First-principles data

| Formula | Symmetry | Case | Functional | Remark | Calculated energy gap [eV] | measured |
|---|---|---|---|---|---|---|
| Hf<sub>6</sub>SnSi | Pm-3 | at the lattice parameters of Hf<sub>6</sub>WSi | HSE06 hybrid DFT | - | 0.00 | - |
| LiK2F6 | P-62m | - | LAK | - | 0.00 | - |
| Ga<sub>4</sub>TeS<sub>3</sub> | P1 | - | HSE06+D3(BJ) | - | 1.86 | - |
| purple plague (AuAl<sub>2</sub>) | - | shear strain of +4.5% between the [001] and [110] directions | DFT-LDA | - | 0.00 | unstrained AuAl2 (Fm-3m): band gap 0 eV (a metal, no gap) |
| Nb<sub>2</sub>Mo<sub>3</sub>Se<sub>10</sub> | Cm | -3.6% isotropic strain within the (001) plane | rVV10 | - | 0.00 | - |
| BaLiBi | P6<sub>3</sub>/mmc | shear strain of +3.6% between the [0001] and [1-100] directions | sX-LDA | - | 0.69 | - |
| copper(I) sulfate | P2/c | - | LDA+U | - | 1.29 | - |
| La<sub>3</sub>Pb<sub>4</sub> | Immm | - | SOGGA | - | 0.00 | - |
| Y<sub>2</sub>FeAu | P4/mmm | -0.75% isotropic strain within the (001) plane | HSE06 hybrid DFT | - | 0.00 | - |
| BeZnSi<sub>2</sub>As<sub>4</sub> | I-42m | - | HSE06 hybrid DFT | - | 1.17 | - |
| Mg3Cd2ZnTe6 | P-4m2 | +1.5% uniaxial strain along [001] | HSE12s | - | 2.37 | - |
| Ba4Ta2O9 | P63/m | -1.2% uniaxial strain along [1-100] | DFT (PBEsol) | - | 4.08 | - |
| Cu<sub>4</sub>Cd<sub>2</sub>SnSiS<sub>2</sub>Se<sub>6</sub> | Cm | +1% uniaxial strain parallel to [001] | DFT (PBEsol) | doubtful: the gap is so narrow that the bands may be crossed or inverted | 0.06 | - |
| Ti<sub>4</sub>AlC<sub>2</sub>O | P-6m2 | at the lattice parameters of Ti<sub>4</sub>GaC<sub>2</sub>O | HISS | - | 0.00 | - |
| RuCo<sub>4</sub>Ni<sub>5</sub> | P3m1 | - | PBEsol+DMFT | - | 0.00 | - |
| SrPbW<sub>2</sub>O<sub>8</sub> | I-4 | - | WC | - | 3.66 | - |